When ScPd6In5 [Cmmm] is calculated with r²SCAN, the incompressibility is 133 GPa. When Ba4GeI4 [C2/m, #12] is calculated with r²SCAN + spin-orbit coupling, the VB spin splitting is 0.00 meV, the α (VB spin splitting) is 0.00 eV Å, the conduction-band spin splitting Δc is 0.00 meV and the spin-splitting parameter α of the conduction band is 0.00 eV Å. When ScCoPt2 [P4/mmm] is calculated with r²SCAN, the L* (CIELAB colour) is 80, the CIELAB a* (+ red, − green) is 0.00, the b* coordinate in CIELAB colour space is -4 and the chroma (C*ab) is 4. When silver orthoborate [R-3c, #167] is calculated with HSE, the calculated Eg is 2.2 eV. When YZrMn4Ge4 [P4/mmm, #123] is calculated with r²SCAN, the 400–700 nm absorption cross section per volume of a sphere in water in the small-particle limit is 12 μm²/μm³ and the 700–1350 nm absorption cross section per volume of a sphere in water in the small-particle limit is 5.7 μm²/μm³. We ran r²SCAN+rVV10 on CaAu2GeS4 [I222, #23] and found that its volume per atom is 23 Å^3/atom. We ran r²SCAN+rVV10 on KPu4S8 [C2/m, #12] and found that its density of states at the Fermi level with spin-orbit coupling is 0.66 per eV per atom. We ran r²SCAN+rVV10 on La4AuAsS2 [P2/m] and found that its 400–700 nm absorption cross section per volume of a sphere in water in the small-particle limit is 19 μm²/μm³ and its 700–1350 nm absorption cross section per volume of a sphere in water in the small-particle limit is 13 μm²/μm³. When FePd5Cu4 [P4/mmm] is calculated with r²SCAN + spin-orbit coupling, the total spin magnetisation (μ₀M_spin) is 0.35 T. When Sr2Ni2In3 [C2/m, #12] is calculated with r²SCAN, the ΔHf is -0.3 eV atom⁻¹. We ran r²SCAN on Ti2WPd [P4/mmm] and found that its volume per atom is 16 Å^3/atom. When CeSe4Br6 [P-1] is calculated with r²SCAN+rVV10, the volume per atom is 32 Å^3/atom. We ran r²SCAN+U on AcCrAsO6 [C2, #5] and found that its absolute value of the spin moment μS at the Cr site (SOC included) is 1.68 μB. We ran r²SCAN on MnFe2B4 [Immm] and found that its average net Bader charge per Mn atom is 0.96 e, its average net Bader charge per Fe atom is 0.55 e and its average net Bader charge per B atom is -0.51 e. We ran r²SCAN+rVV10 on RbNa2LaBr6 [R3, #146] and found that its electric field gradient Vzz at Rb is 2.41 ×10²¹ V/m², its asymmetry parameter of the electric field gradient at Rb is 0.00, its size of the Rb NMR quadrupolar coupling CQ is 7.78 MHz, its highest NQR transition frequency for Rb is 3.89 MHz, its electric field gradient Vzz at La is 0.76 ×10²¹ V/m² and its asymmetry parameter of the electric field gradient at La is 0.00. When Fr2PuO4 [I4/mmm] is calculated with r²SCAN+U, the average net Bader charge per Fr atom is 0.87 e, the average net Bader charge per Pu atom is 2.67 e and the average net Bader charge per O atom is -1.10 e.